DFT results

According to HSE06, a nearest-neighbor Pt(Si)–Se(Si) pair in diamond cubic Si (charge +1, spin 1/2, about C1 symmetry, nucleus: Si with 4 Si at 2.35 to 2.36 Å, 3.87 Å from the atom with the most spin) (remark: sensitive to the k-mesh) has a ∫(ρ↑ − ρ↓) dV over the atom's Voronoi cell of 0.046 electrons, a s contribution to the site's PAW-sphere spin magnetisation of 0.004 electrons, a Np↑ − Np↓ in the atom's PAW sphere of 0.013 electrons and a Nd↑ − Nd↓ in the atom's PAW sphere of 0.003 electrons.
According to PBEsol on HSE06 geometries, a nearest-neighbor Sc(Si)–Ti(Si) pair in 4H-SiC (4H polytype, charge 0, spin 1/2, on the quasi-cubic site of Si and the quasi-cubic site of Si, about C1 symmetry, nucleus: Si with 4 C at 1.87 to 1.88 Å, 1.87 Å from the atom with the most spin) has a ∫(ρ↑ − ρ↓) dV over the atom's Voronoi cell of 0.006 electrons.
According to HSE06, a nearest-neighbor W(Hf)–Y(Hf) pair in baddeleyite-type HfO2 (charge -1, spin 1, about C1 symmetry, nucleus: Y with 7 O at 2.17 to 2.36 Å, part of the defect, 3.31 Å from the atom with the most spin) has a ∫(ρ↑ − ρ↓) dV over the atom's Voronoi cell of 0.001 electrons, a s contribution to the site's PAW-sphere spin magnetisation of 0.001 electrons, a Np↑ − Np↓ in the atom's PAW sphere of 0.001 electrons, a Nd↑ − Nd↓ in the atom's PAW sphere of 0.001 electrons and a f-projected spin magnetization within the atom's PAW sphere of 0.001 electrons.